Cu2MnSiS4 [I-42m], (100) slab, 10.6 Å film
functional: HISS
calculated band gap: 1.71 eV

Cu2Ni2Zn4SiGe [P2/m]
functional: AM05
remark: doubtful: it includes the strain energy of another functional's geometry
energy of mixing from CuNiZn2Ge and CuNiZn2Si in the P2/m structure: -1.046 meV/atom

Ta2WMo6, (100) film, about 12 Å thick (on the ordered crystal's own axes)
functional: DFT-HSE06
calculated band gap: 0.00 eV

RbNbCl6 [R-3], (11-20) surface, 4.7 Å film
functional: DFT-HSE06
electron affinity: 4.74 eV

Sc5ZrSb6 [C2/m], (010) slab, 12.3 Å film
functional: DFT-PBEsol
work function: 4.06 eV

Ca2CdAsBi [Cmc2_1]
functional: vdW-DF3-opt1
remark: doubtful: the gap is so narrow that the bands may be inverted
hole mass (harmonic mean over directions): 0.163 m_e

MgZn2S2Se [P3m1], neutral magnesium vacancy (next to 4 S), 48-atom cell, from the pure elements
functional: DFT-r2SCAN
defect formation energy: 6.14 eV

BaCaZn [C2/m], (010) slab, 6.7 Å film
functional: DFT-r2SCAN
work function: 2.45 eV

Zr2Nb2C3 [R3m], neutral C interstitial, 28-atom cell
functional: vdW-DF3-opt1
density of states within about 0.4 eV of the Fermi level: 0.402 states/eV per atom

TiMo5PtAl [Pmm2], neutral Al-on-Ti antisite, 32-atom cell, from the pure elements
functional: SOGGA
remark: doubtful: it includes the strain energy of another functional's geometry
defect formation energy: 0.61 eV

Nb3Zr3GeSi2 [P-62m]
functional: optB88-vdW
density of states within about 0.4 eV of the Fermi level: 0.647 states/eV per atom

SrLa2Cu3Ag3 [P-62m]
functional: PET-OMAD-S (machine-learned potential)
remark: doubtful: it relaxed to a cell whose proportions differ from the given one's by over 8%
energy of formation: -0.14 eV/atom